Calculated properties

compound  space group  system  method  remark  surface energy [J/m²]
Ni6CuZnN2  Pm-3m  (111) surface, no spin  DFT-PBEsol  -  1.94
Fe<sub>2</sub>Pd<sub>7</sub> intermetallic  C2/m  (001) facet  DFT (r2SCAN)  -  1.54
osmium niobium molybdenum oxide OsNb<sub>8</sub>Mo<sub>3</sub>O<sub>32</sub>  P1  (100) facet  DFT (r2SCAN)  -  0.68
rubidium zinc hydride RbZnH<sub>2</sub>  P4/mbm  (211) facet  r²SCAN+rVV10  -  0.16
Si<sub>16</sub>C<sub>15</sub>N  Pm  (120) facet  DFT (r2SCAN)  may be polar  2.57
HgNb<sub>2</sub>Ti<sub>4</sub>B<sub>10</sub>O<sub>2</sub>  P-6m2  (0001) facet  DFT (r2SCAN)  -  0.20
zinc gold tantalum oxide Zn<sub>7</sub>AuTa<sub>16</sub>O<sub>48</sub>  C2/m  (100) facet  DFT (r2SCAN)  -  1.12
CuH₄MgO₄  C2/c  (101) slab  r²SCAN+U+rVV10  -  0.47